Simulation summary

gamma-MnO₂ (C2/m) was studied in PBEsol+DMFT (remark: not the ground state), where its largest lasting moment of a d shell in the paramagnet equals 2.906 μB and its largest instantaneous moment of a d shell equals 3.115 μB.